First-principles data

Calculations on ThCl2F2 in Pnma with r2SCAN+rVV10 yield an E$_f$ of -3.52 eV per atom.

When Fe2O3 (hematite, R-3c) is measured, the formation enthalpy is -196.5 kcal/mol, or -1.704 eV/atom (298 K). Calculations on Fe2O3 in C2 with DFT-PBE yield an E$_f$ of -1.25 eV per atom.

Calculations on orthorhombic Sr$_3$NiTaO$_7$ in Cmcm with r2SCAN+U yield an E$_f$ of -2.86 eV per atom.

Calculations on orthorhombic FeTaV$_2$O$_8$ in Cmmm with r2SCAN+U yield an E$_f$ of -2.50 eV per atom.